Computed values

According to B3LYP-D4/C-PCM, the third intermediate in the aqueous cleavage of the Si-Si bond of SiF3-SiH2SiH3 (a cluster model of silicon) by F⁻ (3 further explicit waters, etchant at 1 mol/L, associative path; at this point: with the bond broken and a new group on the center) has an interatomic distance r(Si-Si) for the bond to the departing group of 6.062 Å, a d(Si–O) of the new bond of 1.701 Å and a ∠(new bond, bond to LG) of 2 °.
According to B3LYP-D4/C-PCM, the second transition state in the aqueous cleavage of the Si-Si bond of Si(OH)3-Si(GeH3)3 (a cluster model of SiGe) by F⁻ (3 further explicit waters, etchant at 1 mol/L, associative path; at this point: Si-Si breaks) has an interatomic distance r(Si-Si) for the bond to the departing group of 2.896 Å and an imaginary-mode frequency ν_i (magnitude) of 31 cm-1.
At the B3LYP-D4/C-PCM level, the first saddle point on the aqueous pathway for Si-Si bond cleavage in SiH2(SiH3)-SiH3 (Si cluster model) by HF (6 further explicit waters, etchant at 1 mol/L, associative path; at this point: Si-F forms and 2 H transfers) shows an interatomic distance r(Si-Si) for the bond to the departing group of 2.402 Å, an imaginary-mode frequency ν_i (magnitude) of 100 cm-1, a r(Si–F, forming) of 2.155 Å and a ∠(incoming group···central atom–leaving group) of 180 °.
According to B3LYP-D4/C-PCM, the first transition structure for aqueous HF2⁻ scission of the Si-Si bond of the silicon cluster model SiF3-SiH(SiH3)2 (3 further explicit waters, etchant at 1 mol/L, associative path; at this point: Si-F forms and H transfer) has an interatomic distance r(Si-Si) for the bond to the departing group of 2.320 Å, an imaginary-mode frequency ν_i (magnitude) of 134 cm-1, a r(Si–F, forming) of 2.335 Å and a ∠(incoming group···central atom–leaving group) of 76 °.
According to B3LYP-D4/C-PCM, the first intermediate in the aqueous cleavage of the Si-Si bond of Si(SiH3)2F-SiH3 (a cluster model of silicon) by water (helped by NH3) (3 further explicit waters, etchant at 1 mol/L, associative path; at this point: adduct) has an interatomic distance r(Si-Si) for the bond to the departing group of 2.337 Å, a d(Si–O) of the new bond of 1.745 Å and a ∠(new bond, bond to LG) of 99 °.
According to B3LYP-D4/C-PCM, the first intermediate in the aqueous cleavage of the Si-Si bond of Si(SiH3)(OH)2-SiH3 (a cluster model of silicon) by OH⁻ (no further explicit waters, etchant at 1 mol/L, associative path; at this point: adduct) has an interatomic distance r(Si-Si) for the bond to the departing group of 2.371 Å.
According to B3LYP-D4/C-PCM, the second transition state in the aqueous cleavage of the Si-Si bond of Si(OH)-Si at a corner of a ten-atom cage cut from silicon and capped with H, as on a (111) face (a cluster model of silicon) by HF with H3O⁺ (3 further explicit waters, etchant at 1 mol/L, its parts already together, associative path; at this point: Si-Si breaks and 3 H transfers) has an interatomic distance r(Si-Si) for the bond to the departing group of 4.413 Å and an imaginary-mode frequency ν_i (magnitude) of 653 cm-1.
At the B3LYP-D4/C-PCM level, the second intermediate (Int2) in aqueous HF2⁻ cleavage of the Si-Si bond in the SiF3-SiH2SiH3 silicon cluster model (3 further explicit waters, etchant at 1 mol/L, associative path; at this point: adduct) shows an interatomic distance r(Si-Si) for the bond to the departing group of 2.398 Å.